Task: estimate the DFT-r2SCAN result for TiTaV4 [F-43m, #216].
Answer: Ti 3d contribution to N(EF) in states per eV per Ti atom 1.86, Ta 5d contribution to N(EF) in states per eV per Ta atom 0.96 and V 3d contribution to N(EF) in states per eV per V atom 1.58

Q: What does DFT-r2SCAN give for Ba2Mg4GaGe3 [P-4m2]?
A: The Ba 5d contribution to N(EF) in states per eV per Ba atom is 0.41, the Ga 4s contribution to N(EF) in states per eV per Ga atom is 0.16, the Ga 4p contribution to N(EF) in states per eV per Ga atom is 0.82, the Ge 4s contribution to N(EF) in states per eV per Ge atom is 0.021 and the Ge 4p contribution to N(EF) in states per eV per Ge atom is 0.80.